Simulation summary

* amorphous gallium-zinc oxide (1:1 Ga:Zn), O atom (bonded to 1 Ga and 2 Zn at 1.81 to 1.93 Å), non-defective cell, melt-quench realization 4: r2SCAN with semicore states (remark: such values missed their lab check; a learned potential made the glass) nuclear quadrupole coupling constant C_Q of ¹⁷O 5.00 MHz
* clean Si(001)-2×1 at an in-plane strain of +3.0%, reaction Te (adatom) + Si (top layer) → Te (top layer) + Si (adatom) (incorporation of an adatom), 2.51 nm² simulation cell: rev-vdW-DF2//r2SCAN+rVV10 (remark: not checked against measurements; includes a rearrangement of the surface) energy change on incorporation (negative if favorable) 0.37 eV
* H atom transfer from adsorbed SiHCH3 to the Si-terminated Mo5Si3(110) surface, leaving SiCH3*: r2SCAN+rVV10//rev-vdW-DF2 (remark: not checked against measurements) reaction energy with each species adsorbed separately -0.32 eV
* hexagonal La2O3, scandium dopant on a lanthanum site, charge +1, spin 1/2, about Cs symmetry, nucleus: La with 7 O at 2.34 to 2.80 Å, 2.8 Å from the atom with the most spin, mean of 2 alike: HSE06 hybrid DFT (remark: the isotropic part lacks core polarization) ¹³⁹La isotropic hyperfine coupling constant -12.2 MHz, lanthanum-139 axial hyperfine parameter b (with A∥ = a + 2b) -0.85 MHz
* solid Pt(C8H8F6NO2)2 (C8H8F6NO2 has SMILES COCCN=C(C=C([O-])C(F)(F)F)C(F)(F)F), hypothetical molecular solid isotypic with the palladium analogue, ordered approximant of a disordered crystal, P-1, Z(primitive) = 2: rev-vdW-DF2 wavenumber of the lowest-lying optical phonon at the Brillouin zone center 17 cm⁻¹
* one helium atom introduced into the amorphous Ti42Si8N50 structure, mean across simulation boxes, uncorrected for zero-point motion: RPBE on rescaled r2SCAN geometries (remark: not checked against measurements; a cell of the glass isn't fully settled; the settled glass's own saddles weren't calculated, which makes the barrier unsure; for H in metallic glasses such barriers are mostly above the measured ones; a learned potential made the glass) activation energy for helium permeation per atom, relative to the gas 2.69 eV
* amorphous In-Ga-Zn-O (In:Ga:Zn = 1:1:2), O atom (bonded to 4 Zn; 3.81 Å from the defect) at an O vacancy with one H 2.2 Å away (charge -1; as H on metal; the missing O was bonded to 2 Ga and 1 Zn; the metals nearest to the vacant site are Ga at 1.6 Å, Zn at 1.7 Å, Ga at 2.7 Å, Zn at 3.1 Å and Zn at 3.2 Å): LAK on r2SCAN geometries (remark: such values missed their lab check; a learned potential made the glass; metals trap two of the electrons, and in HSE06 such forms are almost never as stable as charge +1; includes a lasting rearrangement of the glass) nuclear quadrupole coupling constant C_Q of ¹⁷O -2.15 MHz
* zinc-blende SiGe [F-43m, #216], cadmium dopant on a silicon site, an ordered alloy, charge 0, spin 1, about C3v symmetry, nucleus: Ge with 4 Si at 2.40 to 2.41 Å, 3.81 Å from the atom with the most spin, mean of 6 alike: r2SCAN on HSE06 geometries (remark: the ground state is unsure; probably depends on the cell's size) local spin population from Voronoi analysis 0.031 electrons